DFT results

HSE06 hybrid DFT predicts that Ce1 O4 Sr2 (010) [Pbam, No. 55] (5.1 Å film) has an electron affinity of 1.08 eV.

GGA-PBEsol gives the (001) surface of BaMgO2 [Pnma] (6.0 Å film) an electron affinity of 2.17 eV.